DFT results

Be3Ba3As2PH3 [R3] by DFT-PBEsol → mean electronic relative permittivity 9.662, long-wavelength refractive index (mean over directions) 3.108
Mg2AlGa3S4Se4 [P1] by DFT-PBEsol → mean electronic relative permittivity 5.905, long-wavelength refractive index (mean over directions) 2.430